DFT results

CdZnO2 (Pna21) was studied in r2SCAN+D3(BJ)-ATM, where its atomic volume equals 14 Å³ per atom.
Within MACE-MPA-0 (machine-learned potential), Ti4Ir2Co (R-3m) is found to have an atomic volume of 16 Å³ per atom.